First-principles data

A Ga atom (bonded to 5 O; 3.25 Å from the defect) at interstitial H (charge +1; as a hydroxyl; nearest metals Ga at 2.5 Å, Ga at 2.5 Å, Ga at 2.8 Å, Ga at 2.9 Å and Ga at 3.2 Å) in amorphous Ga2O3 was studied in LAK on r2SCAN geometries (remark: such values missed their lab check; a learned potential made the glass; includes a lasting rearrangement of the glass), where its ⁷¹Ga quadrupole coupling constant (C_Q) equals -9.4 MHz.

Within r²SCAN, a Ga atom (bonded to 4 O; 2.43 Å from the defect) at an O vacancy holding two H (charge +2; as one H on metal and a hydroxyl; the missing O was bonded to 1 In, 1 Ga and 1 Zn; nearest metals Ga at 2.0 Å, In at 2.2 Å, Zn at 2.2 Å, Ga at 3.2 Å and Ga at 3.8 Å) in amorphous 1:4:1 indium-gallium-zinc oxide (remark: such values missed their lab check; a learned potential made the glass; the sign means little, as η is near 1) is found to have a ⁷¹Ga quadrupole coupling constant (C_Q) of -21.8 MHz and a η (EFG) of 0.97.

Within r2SCAN with semicore states, a Ga atom (bonded to 5 O at 1.88 to 1.99 Å) in amorphous 2:3:1 indium-gallium-zinc oxide (non-defective cell, melt-quench realization 5) (remark: such values missed their lab check; a learned potential made the glass) is found to have a ⁷¹Ga quadrupole coupling constant (C_Q) of 21.3 MHz.

Within LAK on r2SCAN geometries, a Ga atom (bonded to 4 O; 3.09 Å from the defect) at interstitial H (charge +1; as a hydroxyl; nearest metals Zn at 2.3 Å, Ga at 2.4 Å, Ga at 2.9 Å, Zn at 3.0 Å and Ga at 3.1 Å) in amorphous Ga-Zn oxide (Ga:Zn = 2:1) (remark: such values missed their lab check; a learned potential made the glass; includes a lasting rearrangement of the glass) is found to have a ⁷¹Ga quadrupole coupling constant (C_Q) of -12.4 MHz.

Within r2SCAN with semicore states, a Ga atom (bonded to 5 O at 1.82 to 2.10 Å) in amorphous 1:1:4 indium-gallium-zinc oxide (non-defective cell, melt-quench realization 6) (remark: such values missed their lab check; a learned potential made the glass) is found to have a ⁷¹Ga quadrupole coupling constant (C_Q) of -24.7 MHz.

A Ga atom (bonded to 4 O; 2.98 Å from the defect) at interstitial H (charge -1; as a hydroxyl; nearest metals Zn at 2.3 Å, Zn at 2.3 Å, Zn at 2.6 Å, Zn at 2.7 Å and In at 2.8 Å) in amorphous 1:3:6 indium-gallium-zinc oxide was studied in HSE06 on r2SCAN geometries (remark: such values missed their lab check; a learned potential made the glass; metals trap two of the electrons, and in HSE06 such forms are almost never as stable as charge +1), where its ⁷¹Ga quadrupole coupling constant (C_Q) equals -14.2 MHz.

Within r2SCAN with semicore states, a Ga atom (bonded to 4 O at 1.82 to 1.86 Å) in amorphous Ga-Zn mixed oxide with a molar Ga-to-Zn ratio of 5:1 (non-defective cell, melt-quench realization 8) (remark: such values missed their lab check; a learned potential made the glass; the sign means little, as η is near 1) is found to have a ⁷¹Ga quadrupole coupling constant (C_Q) of -17.1 MHz.

Within HSE06 on r2SCAN geometries, a Ga atom (bonded to 5 O; to 4 O without the defect; 3.82 Å from the defect) at interstitial H (charge +1; as a hydroxyl; nearest metals Ga at 2.5 Å, Ga at 2.6 Å, Ga at 2.8 Å, Ga at 2.9 Å and In at 3.1 Å) in amorphous In-Ga mixed oxide with a molar In-to-Ga ratio of 1:2 (remark: such values missed their lab check; a learned potential made the glass; includes a lasting rearrangement of the glass) is found to have a ⁷¹Ga quadrupole coupling constant (C_Q) of -30.5 MHz.